Simulation summary

We ran MACE-MPA-0 (machine-learned potential) on WRh2Co in Cmcm and found that its lowest optical phonon at the zone centre (negative if imaginary) is 93.71 cm⁻¹.